{"formula": "hexagonal zirconium lead carbide Zr2PbC(10-12) surface", "sg": "P6_3/mmc", "xc": "DFT-r2SCAN", "surface formation energy [J/m2]": 1.67}